Simulation summary

| crystal | case | functional | remark | result |
|---|---|---|---|---|
| free-standing (100) film of 4 cation layers cut from body-centred tetragonal (P42/mnm) ZnO | clean slab, indexed to a 5.5 × 5.5 × 3.3 Å bulk cell | one-shot HSE06 on r2SCAN+rVV10 orbitals and geometries | not checked against measurements; the k-mesh can miss a band edge | mean IE of the two faces 6.92 eV; electron affinity averaged over both surfaces 4.16 eV; calculated energy band gap (counting any surface states) 2.8 eV |
| gaseous C2F3I⁺ | doublet, cation of: trifluoroiodoethylene | ωB97X-D3(BJ) | - | minimum Hirshfeld spin population on any C atom 0.22; maximum Hirshfeld Nα − Nβ on one C atom 0.27; I Hirshfeld spin population 0.30 |
| amorphous Al2O3 with 7.2 OH per nm² | reaction Hf(NO3)4 → Hf(NO3)3* + NO3*, 1.11 nm² cell, gas at 10 Pa | transition-state theory on optB88-vdW//r2SCAN+rVV10 | r2SCAN+rVV10 missed its lab check on sticking probabilities; a lower path may exist; includes a surface proton's move; one patch of a glass that a learned potential made; other bonds change too; the slab has a lower form; with estimated vibrations | log10 of the rate constant from the adsorbed state in s⁻¹ at 250 °C -3.9 |
| SiH(CH₃)₂* → Si(CH₃)₂* + H* on Mo(110) | - | optB88-vdW//rev-vdW-DF2 | not checked against measurements | reaction energy E_rxn, non-interacting separate adsorbates -0.09 eV |